At the HSE06+D3 level, Ga2 In4 Se3 Te3 (space group P3m1) (P = 4 GPa) shows a relative volume change of -11.90 %.
At the HSE06 level, O10 P2 Ta1 V1 (space group P4mm) (P = 2 GPa) shows a relative volume change of -2.778 %.
At the r2SCAN level, Cd4ZnO5 (space group R3m) (at 2 GPa) shows a relative volume change of -1.749 %.
At the PBEsol level, F3 H6 O3 V1 (space group R3m) (P = 6 GPa) shows a relative volume change of -15.93 %.